{"formula": "ordered GeSe0.75S0.25", "sg": "No. 2", "case": "B on the S site, alloy with ordered site occupancies", "xc": "G0W0 from r²SCAN + r²SCAN+rVV10 relaxation energies", "remark": "not converged with the cell's size; not checked against measurements", "transition level above valence band (+1/-1) [eV]": 0.38, "transition level above valence band (-1/-2) [eV]": 0.84, "transition level above valence band (-2/-3) [eV]": 1.09}
{"formula": "4H-CSi", "case": "Y on the C site, 2a site, CN = 4 (Si), d_avg = 1.89 Å", "xc": "r²SCAN with HSE06 band edges", "remark": "less sure for a partly filled d or f shell; the host's gap may be too narrow; this method missed its lab check", "transition level above valence band (+2/+1) [eV]": 2.10, "transition level below conduction band (+2/+1) [eV]": 1.04, "transition level above valence band (+1/-1) [eV]": 2.61, "transition level below conduction band (+1/-1) [eV]": 0.53}
{"formula": "rhombohedral perovskite AlLaO3", "case": "N on the O site, minimum-energy configuration at every charge state", "xc": "r2SCAN", "remark": "not checked against measurements", "transition level above valence band (0/-1) [eV]": 1.26}
{"formula": "α-quartz O2Si", "case": "Se on the O site, M_tot = 2 μ_B at q = +2, M_tot = 1 μ_B at q = +1, metastable state at q = +2", "xc": "DD-r²SCAN", "transition level above valence band (+2/+1) [eV]": 2.67, "transition level below conduction band (+2/+1) [eV]": 7.92}